According to rev-vdW-DF2, AlH3Cl* → AlH2Cl* + H* on Al/Co-terminated CoAl(110) (remark: the barrier may be too low, as DFT didn't follow the whole path) has a length of the breaking Al-H bond in the transition state of 2.36 Å, a magnitude of the TS imaginary frequency with the slab atoms held fixed of 389 cm^-1, a net charge on the adsorbate at the saddle point (Bader partitioning) of -0.21 e and a ΔZPE‡ (forward) of -0.05 eV.

According to LC-ωPBE-D3(BJ)/SMD//B3LYP-D4, the silicon nitride wet-etch step in which aqueous H3O⁺ breaks the Si-N bond of the model cluster Si(NH2)3-NHSiF3 by acid hydrolysis (3 additional explicit water molecules, 1 M etchant, associative mechanism) (remark: this method missed its lab check; the vibrations don't confirm a saddle) has a G_rel of the 1st TS (forming Si–O bond, 25 °C, zero at separated reactants) of 5.4 kJ mol⁻¹.

At the scalar-relativistic CCSD(T) level, the Ba + Pt system (two neutral atoms in free space) (vs. E_cm, classical scattering on the repulsive part of V(r), lowest state found) (remark: not checked against measurements) shows a momentum transfer cross-section σ_mt at a collision energy of 100 eV of 5.65 Å² and a momentum transfer cross-section σ_mt at a collision energy of 300 eV of 3.84 Å².

At the PBEsol level, the P42/nmc tetragonal modification of HfO2 (coherent with the (101) plane of the polar phase at +1% biaxial strain, in its own most stable orientation) (remark: not checked against measurements) shows an average high-frequency dielectric constant ε_∞ of 5.17.

According to detailed balance with unit sticking on r2SCAN+rVV10//rev-vdW-DF2, CH3 adsorbed on Al/Ni-terminated NiAl(110) (remark: the same calculation in rev-vdW-DF2 missed its lab check on binding energies) has a log10 of the thermal desorption rate constant k_des in s⁻¹ at 200 °C of -0.6, a log10 of the thermal desorption rate constant k_des in s⁻¹ at 300 °C of 2.4 and a log10 of the thermal desorption rate constant k_des in s⁻¹ at 400 °C of 4.4.

According to transition-state theory on rev-vdW-DF2//r2SCAN+rVV10, the reaction O-H* + HfCl4 → O-HfCl3* + HCl at a full inhibitor layer of butanoic acid (bound by nPrCOOH + OH* → C4H7O2* + H2O; 3.4 per nm²), less one molecule per cell, on amorphous SiO2 with 4.1 OH per nm² (1.45 nm² cell, gas at 10 Pa) (remark: not checked against measurements; one patch of a glass that a learned potential made; the separated products may be too high; the slab has a lower form; with estimated vibrations) has an Arrhenius-form activation energy for release of the gaseous product from the surface at 250 °C of 0.47 eV and a log10 k in s⁻¹ for the product desorption step at 250 °C of 11.1.

According to scalar-relativistic LDA, the Ca + Br system (two neutral atoms in free space) (zero of energy at infinitely separated atoms, lowest electronic state obtained) (remark: not checked against measurements) has an interatomic potential at 2 Å of -1.875 eV and an interatomic potential at 2.2 Å of -3.653 eV.

At the r2SCAN+rVV10 level, polar orthorhombic (Pca21) HfO2 with N on 3.12% of the anion sites and compensating vacancies on 1.56% of the O sites (monodomain (111) film under -2% biaxial epitaxial strain, Hf32O61N2 cell, long axis along 1, polarization (relative to fluorite) along 3) (remark: not checked against measurements) shows a d33,f (clamped film, out-of-plane) of -2.18 pm/V.

At the ωB97M-V//ωB97X-D3(BJ) level, the gas-phase reaction HfCp2Cl2 + HOSiH2OSiH2OH → Hf(OSiH2OSiH2OH)CpCl2 + CpH (path: direct proton transfer from the second OH; second reactant: a molecular model of a pair of neighbouring silanols; surface modeled: silica) (remark: not checked against measurements; part of the path wasn't followed, so the barrier may be higher; a far lower saddle may exist) shows a singlet TS enthalpy at 298 K with respect to the isolated reactants (step 2 of 2) of 17.0 kJ mol⁻¹.

According to HSE06 (partly with r2SCAN force constants) + T-matrix and Boltzmann transport, interstitial C in wurtzite AlN in P63mc (charge -2, no free-carrier scattering, averaged over directions) (remark: the same calculation in r2SCAN missed its lab check on dopants that give free carriers; the defect's scattering is probably a little low; from a small supercell, whose images affect the defect strongly) has a κ_L at 300 K with 1 × 10¹⁷ defects/cm³ of 339 W/(m·K), a phonon thermal conductivity at 300 K and a defect density of 1 × 10¹⁸ cm⁻³ of 331 W/(m·K), a lattice thermal conductivity at 300 K for a defect concentration of 1 × 10¹⁹ cm⁻³ of 276 W/(m·K), a phononic thermal conductivity at 300 K with 1 × 10²⁰ defects per cubic centimeter of 139 W/(m·K) and a phononic thermal conductivity at 300 K with 1 × 10²¹ defects per cubic centimetre of 44.4 W/(m·K).

At the r2SCAN on r2SCAN+rVV10 geometries level, a C atom (in C6H14NSi; bonded to H, N and 2 C; one of 2 alike) of reacted SiH3(NiPr2) (split into C6H14NSi (on O and Ru) and 3 × H (on Ru)) on (0001) face of ruthenium with 25% of its hcp hollows filled by oxygen in a 2×2 superstructure (surface concentration Γ = 0.99 nm⁻²) (remark: other products may be lower) shows a ground-state Bader charge of C of 0.41 e and a max–min spread in initial-state C 1s chemical shifts among like atoms of 0.23 eV.

According to ωB97M-V//ωB97X-D3(BJ), the reactant complex of the gas-phase ligand exchange Rh(MeCp)(chd) + AlH3 → RhH(chd) + AlH2(MeCp) (singlet; chd: 1,3-cyclohexadiene) (remark: not checked against measurements) has a relative enthalpy ΔH at 298 K (isolated reactants taken as zero) of -50.8 kJ mol⁻¹.